Calculated properties

According to transition-state theory on rev-vdW-DF2//r²SCAN+rVV10, the reaction Zn-O-H* + ZrCl4 → Zn-O-ZrCl3* + HCl (next cycle's ligand exchange; following O-H* + ZnMe2 → O-ZnMe* + CH4 and then O-ZnMe* + H2O → O-Zn(OH)* + CH4; the grafted Zn is bonded to one O and one OH of the surface) on α-cristobalite SiO$_{2}$(101) surface with 4.9 single silanol groups/nm² (1.63 nm² cell) (remark: r2SCAN+rVV10 missed its lab check on barriers; the products lie above the transition state) has a decadic logarithm of the unimolecular rate constant (s⁻¹) for reaction of the adsorbed complex at 100 °C of 0.8, a decadic logarithm of the unimolecular rate constant (s⁻¹) for reaction of the adsorbed complex at 200 °C of 3.4, a decadic logarithm of the unimolecular rate constant (s⁻¹) for reaction of the adsorbed complex at 300 °C of 5.2 and a decadic logarithm of the unimolecular rate constant (s⁻¹) for reaction of the adsorbed complex at 400 °C of 6.4. According to transition-state theory on HSE06-D3(BJ)//r²SCAN+rVV10, the reaction O-H* + AlMe3 → O-AlMe2* + CH4 (first ligand exchange) on Ge(100)-(2×1), OH + H on every dimer, non-alternating (all OH on the same side of the dimer row) (1.28 nm² cell) (remark: r2SCAN+rVV10 missed its lab check on barriers) has a log k (base 10, s⁻¹) referenced to the adsorbed state, T = 100 °C of 3.0, a log k (base 10, s⁻¹) referenced to the adsorbed state, T = 200 °C of 5.1, a log k (base 10, s⁻¹) referenced to the adsorbed state, T = 300 °C of 6.5 and a log k (base 10, s⁻¹) referenced to the adsorbed state, T = 400 °C of 7.5. At the transition-state theory on r²SCAN+rVV10 level, the etch step (*N)2(*NH)Si(OH) + HCl(g) → (*N)2(*NH)SiCl + H2O(g) (HCl replacing OH) on β-Si$_{3}$N$_{4}$(0001) (NH$_{2}$: 6.0 nm⁻², NH: 6.0 nm⁻²) (1.50 nm² cell) (remark: this method missed its lab check on barriers; a higher saddle may lie on the way; a proton is already shared or passed in the adsorbed state) shows a decadic logarithm of the barrier-crossing rate constant in s⁻¹ from the adsorbed state at 25 °C of -27.9, a decadic logarithm of the barrier-crossing rate constant in s⁻¹ from the adsorbed state at 250 °C of -10.2 and a decadic logarithm of the barrier-crossing rate constant in s⁻¹ from the adsorbed state at 600 °C of -0.7. At the transition-state theory on HSE06-D3(BJ)//r²SCAN+rVV10 level, the reaction Sb(CH3)3(g) → Sb(CH3)2* + CH3* (dissociative adsorption; Sb(CH3)2 goes to the Si rest atom and CH3 to the Si adatom) at an adatom and the nearest rest atom (bare Si and bare Si) on clean Si(111)-(2×2) with adatoms (1.54 nm² cell) (remark: r2SCAN+rVV10 missed its lab check on barriers; a spin crossing wasn't calculated; the path was followed in a higher electronic state; the surface has already gained unpaired spins) shows a log k (base 10, s⁻¹) referenced to the adsorbed state, T = 400 °C of 4.4, a log k (base 10, s⁻¹) referenced to the adsorbed state, T = 600 °C of 6.4, a log k (base 10, s⁻¹) referenced to the adsorbed state, T = 800 °C of 7.6 and a log k (base 10, s⁻¹) referenced to the adsorbed state, T = 1000 °C of 8.5. According to transition-state theory on r²SCAN+rVV10, the reaction O-H* + Ta(NMe2)5 → O-Ta(NMe2)4* + HNMe2 (first ligand exchange) on hydroxylated wurtzite ZnO(0001) with 5.6×10¹⁴ cm⁻² bridging OH groups (1.08 nm² cell) (remark: this method missed its lab check on barriers; the polar slab has an unscreened field; the products lie above the transition state) has a log k (base 10, s⁻¹) referenced to the adsorbed state, T = 100 °C of 10.3, a log k (base 10, s⁻¹) referenced to the adsorbed state, T = 200 °C of 10.8, a log k (base 10, s⁻¹) referenced to the adsorbed state, T = 300 °C of 11.1 and a log k (base 10, s⁻¹) referenced to the adsorbed state, T = 400 °C of 11.3. According to transition-state theory on r²SCAN+rVV10, the reaction Me* + H* → CH4 (ligand's removal by adsorbed hydrogen; following CH4 → Me* + H*) on bare Ta(110) (1.23 nm² cell) (remark: not checked against measurements) has a decadic logarithm of the kinetic constant for passing over the barrier, k in s⁻¹, at 100 °C of -14.4, a decadic logarithm of the kinetic constant for passing over the barrier, k in s⁻¹, at 200 °C of -8.3, a decadic logarithm of the kinetic constant for passing over the barrier, k in s⁻¹, at 300 °C of -4.4 and a decadic logarithm of the kinetic constant for passing over the barrier, k in s⁻¹, at 400 °C of -1.6. According to transition-state theory on rev-vdW-DF2//r²SCAN+rVV10, the reaction GaEt3 → GaEt2* + Et* (dissociative adsorption) on clean monoclinic HfO$_{2}$($\bar{1}$11) (1.31 nm² cell) (remark: r2SCAN+rVV10 missed its lab check on barriers; a lower path may exist) has a log k (base 10, s⁻¹) referenced to the adsorbed state, T = 100 °C of 7.0, a log k (base 10, s⁻¹) referenced to the adsorbed state, T = 200 °C of 8.3, a log k (base 10, s⁻¹) referenced to the adsorbed state, T = 300 °C of 9.1 and a log k (base 10, s⁻¹) referenced to the adsorbed state, T = 400 °C of 9.7. According to transition-state theory on HSE06-D3(BJ)//r²SCAN+rVV10 with a ωB97M-V cluster correction, the etch step (*GeH)(*Si)2Si(OH) + HF(g) + H2O(g) → (*GeH)(*Si)SiF(OH) + *SiH + H2O(g) (HF breaking the Si-Si back bond, with H2O as the proton's relay) on (100) surface of Si$_{0.5}$Ge$_{0.5}$ whose dimers each carry OH on silicon and H on germanium, on alternate sides of the row (at the Si that starts bonded to O at 1.66, Si at 2.35, Si at 2.36 and Ge at 2.47 Å, whose 2.35 Å bond breaks, 1.22 nm² cell) (remark: r2SCAN+rVV10 missed its lab check on barriers; one random arrangement of the alloy; other bonds change too; this method's largest rise lies between other states) has a decadic logarithm of the barrier-crossing rate constant in s⁻¹ from the adsorbed state at 25 °C of -11.5, a decadic logarithm of the barrier-crossing rate constant in s⁻¹ from the adsorbed state at 250 °C of -0.9 and a decadic logarithm of the barrier-crossing rate constant in s⁻¹ from the adsorbed state at 600 °C of 4.8. At the transition-state theory on rev-vdW-DF2//r²SCAN+rVV10 level, the reaction CH3* + H* → CH4(g) (recombinative desorption) at two bonded surface atoms (In-CH3 and N-H) on otherwise bare InN(10$\bar{1}$0) (1.61 nm² cell) (remark: r2SCAN+rVV10 missed its lab check on barriers) shows a decadic logarithm of the kinetic constant for passing over the barrier, k in s⁻¹, at 400 °C of -3.3, a decadic logarithm of the kinetic constant for passing over the barrier, k in s⁻¹, at 550 °C of -0.3 and a decadic logarithm of the kinetic constant for passing over the barrier, k in s⁻¹, at 700 °C of 1.8.